| formula | case | method | remark | result |
|---|---|---|---|---|
| amorphous gallium zinc oxide with an atomic Ga:Zn ratio of 1:1 | O atom (bonded to 2 Ga and 1 Zn; 2.94 Å from the defect) at an O vacancy holding one H (charge -1; as H on metal; the missing O was bonded to 1 Ga and 3 Zn; nearest metals Zn at 1.7 Å, Zn at 1.9 Å, Ga at 2.2 Å, Zn at 2.6 Å and Ga at 3.2 Å) | HSE06 on r²SCAN geometries | such values missed their lab check; a learned potential made the glass; metals trap two of the electrons | ¹⁷O quadrupolar coupling constant C_Q 5.61 MHz |
| amorphous InGaZnO_x (In/Ga/Zn molar ratio 2/1/1) | O atom (bonded to 1 In, 1 Ga and 1 Zn; to 1 In, 2 Ga and 1 Zn without the defect; 2.32 Å from the defect) at an O vacancy with one H 2.2 Å away (charge -1; as H on metal; the missing O was bonded to 1 In and 2 Ga; the metals nearest to the vacant site are Ga at 1.0 Å, Ga at 1.8 Å, In at 2.7 Å, In at 3.0 Å and Zn at 3.4 Å) | HSE06 on r²SCAN geometries | such values missed their lab check; a learned potential made the glass; metals trap two of the electrons, and in HSE06 such forms are almost never as stable as charge +1 | ¹⁷O quadrupolar coupling constant C_Q 3.49 MHz |
| amorphous indium zinc oxide with an atomic In:Zn ratio of 2:1 | O atom (bonded to 3 In at 2.05 to 2.11 Å), undefected host, quenched structure no. 4 | HSE06 on r²SCAN geometries | such values missed their lab check; a learned potential made the glass | ¹⁷O quadrupolar coupling constant C_Q 3.95 MHz |
| amorphous In-Ga oxide (In:Ga = 1:1) | O atom (bonded to 1 In and 2 Ga; 2.52 Å from the defect) at an O vacancy holding one H (charge +1; as H on metal; the missing O was bonded to 1 In and 2 Ga; nearest metals Ga at 1.6 Å, In at 2.2 Å, Ga at 2.8 Å, In at 3.4 Å and Ga at 3.6 Å) | LAK on r²SCAN geometries | such values missed their lab check; a learned potential made the glass; includes a lasting rearrangement of the glass | ¹⁷O quadrupolar coupling constant C_Q 5.86 MHz |
| amorphous In2O3 (a-In2O3) | O atom (bonded to 3 In; 3.35 Å from the defect) at interstitial H (charge +1; as a hydroxyl; nearest metals In at 2.5 Å, In at 2.6 Å, In at 2.6 Å, In at 3.0 Å and In at 3.4 Å) | DFT-r2SCAN | such values missed their lab check; a learned potential made the glass | ¹⁷O quadrupolar coupling constant C_Q 6.02 MHz; asymmetry parameter of the nuclear quadrupole interaction 0.22 |
| amorphous indium zinc oxide with an atomic In:Zn ratio of 1:2 | O atom (bonded to 2 In and 2 Zn; 3.89 Å from the defect) at an O vacancy holding two H (charge +2; as one H on metal and a hydroxyl; the missing O was bonded to 1 In and 3 Zn; nearest metals Zn at 1.7 Å, In at 1.9 Å, Zn at 2.2 Å, Zn at 2.7 Å and In at 3.3 Å) | LAK on r²SCAN geometries | such values missed their lab check; a learned potential made the glass | ¹⁷O quadrupolar coupling constant C_Q -2.94 MHz |
| amorphous In-Ga-Zn oxide (In:Ga:Zn = 1:3:6) | O atom (bonded to 1 In and 3 Zn; 3.37 Å from the defect) at an O vacancy holding one H (charge -1; as H on metal; the missing O was bonded to 1 Ga and 3 Zn; nearest metals Zn at 1.5 Å, Ga at 1.7 Å, Zn at 2.0 Å, Zn at 2.3 Å and Ga at 3.5 Å) | LAK on r²SCAN geometries | such values missed their lab check; a learned potential made the glass; metals trap two of the electrons, and in HSE06 such forms are almost never as stable as charge +1 | ¹⁷O quadrupolar coupling constant C_Q 1.40 MHz |
| amorphous indium gallium oxide with an atomic In:Ga ratio of 1:5 | O atom (bonded to 1 In and 2 Ga; 3.82 Å from the defect) at an O vacancy holding one H (charge -1; as H on metal; the missing O was bonded to 1 In and 2 Ga; nearest metals Ga at 1.3 Å, Ga at 1.8 Å, In at 2.4 Å, Ga at 3.1 Å and Ga at 3.6 Å) | HSE06 on r²SCAN geometries | such values missed their lab check; a learned potential made the glass; the structure isn't a minimum in HSE06; it may ionize in a larger cell; metals trap two of the electrons, and in HSE06 such forms are almost never as stable as charge +1 | ¹⁷O quadrupolar coupling constant C_Q 5.93 MHz |
| amorphous In-Ga oxide (In:Ga = 2:1) | O atom (bonded to 3 Ga; 3.09 Å from the defect) at an O vacancy (charge 0; the missing O was bonded to 2 In and 2 Ga; nearest metals Ga at 1.6 Å, Ga at 1.7 Å, In at 2.6 Å, In at 2.8 Å and Ga at 3.4 Å) | LAK on r²SCAN geometries | such values missed their lab check; a learned potential made the glass; includes a lasting rearrangement of the glass | ¹⁷O quadrupolar coupling constant C_Q 6.20 MHz |
| amorphous In-Ga-Zn oxide (In:Ga:Zn = 2:1:3) | O atom (bonded to 2 Ga and 1 Zn; to 1 Ga and 2 Zn without the defect; 2.22 Å from the defect) at an O vacancy (charge +2; the missing O was bonded to 2 Ga and 2 Zn; nearest metals Ga at 2.1 Å, Zn at 2.2 Å, Zn at 2.4 Å, Ga at 2.4 Å and Zn at 3.2 Å) | LAK on r²SCAN geometries | such values missed their lab check; a learned potential made the glass | ¹⁷O quadrupolar coupling constant C_Q 5.00 MHz |
| amorphous indium gallium oxide with an atomic In:Ga ratio of 3:1 | O atom (bonded to 3 In and 1 Ga at 1.94 to 2.29 Å), undefected host, quenched structure no. 6 | HSE06 on r²SCAN geometries | such values missed their lab check; a learned potential made the glass | ¹⁷O quadrupolar coupling constant C_Q -1.72 MHz |
| amorphous Ga2O3 (a-Ga2O3) | O atom (bonded to 3 Ga; 2.76 Å from the defect) at an O vacancy holding two H (charge +2; as one H on metal and a hydroxyl; the missing O was bonded to 3 Ga; nearest metals Ga at 1.9 Å, Ga at 2.3 Å, Ga at 2.5 Å, Ga at 2.7 Å and Ga at 2.9 Å) | HSE06 on r²SCAN geometries | such values missed their lab check; a learned potential made the glass | ¹⁷O quadrupolar coupling constant C_Q 4.87 MHz |
| amorphous In-Ga-Zn oxide (In:Ga:Zn = 1:2:1) | O atom (bonded to 3 Ga at 1.84 to 1.98 Å), defect-free, quenched sample 8 | HSE06 on r²SCAN geometries | such values missed their lab check; a learned potential made the glass | ¹⁷O quadrupolar coupling constant C_Q 4.97 MHz |
| amorphous gallium zinc oxide with an atomic Ga:Zn ratio of 1:5 | O atom (bonded to 4 Zn at 1.91 to 2.04 Å), undefected host, quenched structure no. 4 | DFT-r2SCAN | such values missed their lab check; a learned potential made the glass | ¹⁷O quadrupolar coupling constant C_Q -2.80 MHz; asymmetry parameter of the nuclear quadrupole interaction 0.67 |
| amorphous Ga-Zn oxide (Ga:Zn = 5:1) | O atom (bonded to 3 Ga and 1 Zn; 2.73 Å from the defect) at interstitial H (charge -1; as H on metal; nearest metals Ga at 1.6 Å, Zn at 2.0 Å, Ga at 3.1 Å, Zn at 3.1 Å and Zn at 3.2 Å) | LAK on r²SCAN geometries | such values missed their lab check; a learned potential made the glass; usually not the lowest form at this charge; includes a lasting rearrangement of the glass | ¹⁷O quadrupolar coupling constant C_Q 1.88 MHz |
| amorphous InGaZnO_x (In/Ga/Zn molar ratio 2/3/1) | O atom (bonded to 2 In and 1 Ga at 1.81 to 2.14 Å), undefected host, quenched structure no. 3 | HSE06 on r²SCAN geometries | such values missed their lab check; a learned potential made the glass | ¹⁷O quadrupolar coupling constant C_Q 5.25 MHz |